Computed values

When a (10-11)-oriented slab of IrRh2In4 (slab thickness of about 8 Å, surface indexed in the ordered cell) is calculated with LDA, the E_vac − EF is 4.43 eV. We ran r2SCAN+rVV10 on the (110) TiFe2Si surface in Fm-3m (t_film = 9.9 Å) and found that its E_vac − EF is 4.49 eV. We ran r2SCAN on the (110) Zr2MoCu surface in P4/mmm (t_film = 7.1 Å) and found that its E_vac − EF is 4.19 eV. We ran r2SCAN on the (11-20) ScMoO2 surface in R-3m (t_film = 4.5 Å) (remark: doubtful: a missing or small moment may come from starting with too little spin, or none) and found that its E_vac − EF is 2.71 eV. We ran r2SCAN on the (11-20) Sc4PtCu2Al surface in R-3m (t_film = 4.6 Å) and found that its E_vac − EF is 3.41 eV. We ran LDA on the (100) YRh2Sn surface in I4/mmm (t_film = 6.7 Å) and found that its E_vac − EF is 3.96 eV. We ran r2SCAN on the (100) YCuAs2 surface in I4/mmm (t_film = 3.9 Å) and found that its E_vac − EF is 4.15 eV. We ran PBEsol on the (110) MoCr surface in Fd-3m (t_film = 8.5 Å) and found that its E_vac − EF is 4.76 eV. We ran LDA on the (101) Ca5Ag4Zn surface in P4/mmm (t_film = 14.3 Å) and found that its E_vac − EF is 3.35 eV. We ran r2SCAN on the (101) Au2Sn surface in I4/mmm (t_film = 6.8 Å) and found that its E_vac − EF is 4.47 eV. When the (001) Ir2In5 surface in C2/c (t_film = 3.8 Å) is calculated with BEEF-vdW, the E_vac − EF is 4.17 eV. We ran r2SCAN on the (11-20) SrRu2O6 surface in P-31m (t_film = 7.9 Å) and found that its E_vac − EF is 5.29 eV. We ran PBEsol on the (10-10) Ca2Mg3Ir surface in P6_3/mmc (t_film = 5.1 Å) and found that its E_vac − EF is 2.84 eV. When the (100) HfZrAg surface in P4/nmm (t_film = 4.6 Å) is calculated with r2SCAN, the E_vac − EF is 3.44 eV. We ran r2SCAN on the (100) HfTi2Si2 surface in P4/mbm (t_film = 6.9 Å) and found that its E_vac − EF is 3.96 eV. In experiments on VB2 (P6/mmm), the work function is 3.98 eV (extrapolated to 0 K from linear high-temperature dependence). When the (10-11) hexagonal VB2 surface (t_film = 7.8 Å) is calculated with r2SCAN, the E_vac − EF is 4.60 eV. When the (001) surface of Ba7GaBi2O2 in I4/mmm (14.4 Å film) is calculated with AM05, the E_vac − EF is 1.84 eV. We ran PBEsol on the (110) surface of TiNi2Sn in Fm-3m (6.4 Å film) and found that its E_vac − EF is 4.45 eV. When the (010) Sr2CaIr surface in Pnma (t_film = 14.5 Å) is calculated with optB88-vdW (remark: doubtful: the k-mesh, or the interpolation on it, may be too coarse), the E_vac − EF is 2.43 eV. We ran HSEsol+SOC on a (100) film of Sc3PdO (about 9 Å thick (on the ordered crystal's own axes)) and found that its E_vac − EF is 2.94 eV. When the (10-10) RhAl2 surface in P-62m (t_film = 12.3 Å) is calculated with r2SCAN+SOC, the E_vac − EF is 4.65 eV. We ran r2SCAN+SOC on the (110) Ta2NbRu2Cu surface in P4mm (t_film = 8.5 Å) and found that its E_vac − EF is 4.43 eV. When the (100) surface of NbGeAs in P4/nmm (8.9 Å film) is calculated with PBEsol, the E_vac − EF is 4.55 eV. When a (10-10)-oriented slab of Ca3PtAl3Sn2 (film thickness ~12 Å, plane indexed on the ordered lattice, Li replacing the outermost Ca atoms) is calculated with mBEEF, the E_vac − EF is 4.39 eV. When the (100) surface of ScZr7 in Immm (7.8 Å film) is calculated with r2SCAN, the E_vac − EF is 3.15 eV. When the (001) NaCl-type PuSb surface (t_film = 6.1 Å) is calculated with optB86b-vdW, the E_vac − EF is 4.60 eV. When the (100) SrRh2Sn2 surface in P4/nmm (t_film = 6.8 Å) is calculated with optPBE-vdW, the E_vac − EF is 3.90 eV. We ran HSE12 on the (100) surface of Pd3Bi in Pmma (16.4 Å film) and found that its E_vac − EF is 4.56 eV. We ran BEEF-vdW on the (100) Ta5Cr surface in Cmmm (t_film = 9.2 Å) and found that its E_vac − EF is 4.89 eV. We ran HSEsol on a (110)-oriented slab of Au8Ag (~12 Å slab cut parallel to the {100} planes of the cubic parent structure) and found that its E_vac − EF is 5.05 eV. When the (100) TaPt2Pd surface in Pmmn (t_film = 13.6 Å) is calculated with HISS, the E_vac − EF is 4.99 eV. We ran r2SCAN on the (001) Rh6Zn5B surface in Immm (t_film = 18.4 Å) and found that its E_vac − EF is 4.71 eV.